## BaY2O4 (Fd-3m, cubic), Y_i⁰ defect, 28-atom cell
DFT (PBEsol) results
remark: doubtful: the cell, or its vacuum, may be too small for this result
theoretical maximum gap around the Fermi energy: 2.355 eV

## CsFeGaF6 (11-20) (P312, trigonal), 8.1 Å film
PBEsol+DMFT results
largest persistent d-electron local moment in the paramagnet: 3.926 μ_B
highest instantaneous on-site magnetic moment of the d electrons: 3.935 μ_B

## ZrNi4Ga (F-43m, cubic), Vac_Zr⁰ defect, 24-atom cell
optB86b-vdW results
electronic DOS in a window of about ±0.4 eV centered on the Fermi energy: 0.791 states/eV per atom

## Co2Se3, (0001) film, about 10 Å thick, with Mn for the outermost Co
DFT (PBEsol) results
remark: doubtful: the cells may differ in a second way, such as a distortion that only some of them made, so their differences needn't come from the stated change
average nearest-neighbor distance: 2.352 angstrom
separation of the outermost nuclei along the surface normal: 7.868 angstrom
distance from a substituent to the closest unsubstituted atom of the slab: 2.405 angstrom

## V4W5 (110) (I4/mmm, tetragonal), 13.0 Å film
DFT-LDA results
electronic DOS in a window of about ±0.2 eV centered on the Fermi energy: 0.795 states/eV per atom

## NbRh5, thin (100)-oriented layer, about 8 Å thick, with Hf for the outermost Nb
r2SCAN meta-GGA results
work function φ: 4.61 eV

## PtPdTe4 (110) (C2/m, monoclinic), 4.0 Å film
r2SCAN+D3(BJ) results
work function φ: 4.54 eV

## Pt4Ni4Ga (100) (I4/mmm, tetragonal), 7.8 Å film
r2SCAN meta-GGA results
theoretical VBM–CBM gap: 0.00 eV

## La3CuSnS7 (P63, hexagonal), As_S defect (site 3 of 3), 1 in 28
DFT (PBEsol) results
total magnetization of the cell: 1 μ_B
largest on-site spin moment: 0.239 μ_B

## MnCo3 (P-6m2, hexagonal)
MEAM (force field) results
remark: without LO-TO splitting
highest optical phonon frequency at Γ: 265 cm-1

## SiO2 (P6322, hexagonal), Zn_Si defect, 1 in 12
DFT (PBEsol) results
theoretical maximum gap around the Fermi energy: 5.142 eV
theoretical highest occupied to lowest unoccupied eigenvalue gap: 0.070 eV
experimental value: undoped SiO2 (amorphous, fused silica): band gap 9.0 eV (298 K)

## RuB (010) (Immm, orthorhombic), 4.9 Å film
vdW-DF3-opt2 results
remark: doubtful: it includes the strain energy of another functional's geometry
surface energy: 3.40 J/m^2

## ordered Mg0.5Cd0.5SnO3 (R3, rhombohedral)
r2SCAN meta-GGA results
theoretical density: 6.442 g/cm3
average nearest-neighbor distance: 2.068 angstrom
lattice parameter a: 5.394 angstrom
c-axis lattice parameter: 14.43 angstrom
average distance from Cd to its 6 nearest neighbors: 2.346 angstrom
average distance from Mg to its 6 nearest neighbors: 2.140 angstrom

## Ta3In (P4/mmm, tetragonal)
HSE06 hybrid DFT results
V/N: 18.7 A^3/atom

## KPbF2Br (100) (Cmcm, orthorhombic), 8.9 Å film
r2SCAN meta-GGA results
VBM depth below vacuum: 6.48 eV

## Sr3Cr2O8 (R-3m, rhombohedral), N_i⁰ defect, 26-atom cell
DFT (PBEsol) results
remark: doubtful: differences from other cells or methods may come from unequal k-meshes, smearings or other settings
largest on-site spin moment: 0.387 μ_B

## LaPt2B2C (100) (I4/mmm, tetragonal), 9.6 Å film
MVS results
work function φ: 4.01 eV

## V7Rh (I4/mmm, tetragonal), Mo_V defect (next to 1 Rh and 13 V), 1 in 28
DFT (PBEsol) results
energy of substitution: -0.08 eV

## BiVO4 (Pbcn), (010) surface, 5.9 Å film
HSE06 hybrid DFT results
surface energy: 0.20 J/m^2

## LaNiRuGe2 (I-4m2, tetragonal), Ru_Ge⁰ defect, 25-atom cell
DFT (PBEsol) results
electronic DOS in a window of about ±0.4 eV centered on the Fermi energy: 0.679 states/eV per atom

## NaMg2AlSeS3 (Cm)
DFT (PBEsol) results
G_Hill: 13.15 GPa
isotropic Young's modulus in the Voigt–Reuss–Hill (VRH) scheme: 35.82 GPa
maximum phonon frequency at Γ (simulation cell): 436.8 cm-1
ΔH_mix relative to NaMg2AlS4 (I-42m) and NaMg2AlSe4 (I-42m): 2.142 meV atom⁻¹
polycrystalline Poisson's ratio ν (Hill average): 0.362
polycrystalline longitudinal sound velocity: 4.985 km s⁻¹

## Sr3PtAl3Sn2 (P-62m, hexagonal)
r2SCAN meta-GGA results
theoretical VBM–CBM gap: 0.00 eV

## Au12Ag3Cu (P4/mmm, tetragonal), Cu_Ag⁰ defect (site 1 of 2), 32-atom cell
BEEF-vdW results
electronic DOS in a window of about ±0.4 eV centered on the Fermi energy: 0.288 states/eV per atom

## AgF2 (101) (I4/mcm, tetragonal), 11.1 Å film
DFT (PBEsol) results
remark: doubtful: the cells may differ in a second way, such as a distortion that only some of them made, so their differences needn't come from the stated change
surface energy: 0.32 J/m^2